otherwise H-covered Si(110), band of the symmetric Si-Cl stretch of Cl bonded to Si (mixed with the Si-Si stretch of SiH bonded to two Cl and Si; one mode per cell) at the reacting site after the step SiH2Cl2(g) → SiHCl2* + H* (at two bonded surface atoms (bare Si and bare Si)), 1.3 nm² cell by r2SCAN+rVV10 (remark: the product may have lower forms) => bond length averaged over the stretching bonds 2.057 angstrom, Cartesian spring constant between the bonded atoms along the internuclear axis 14.3 eV/Å², fraction of the band's vibrational character from the assigned motion 63 %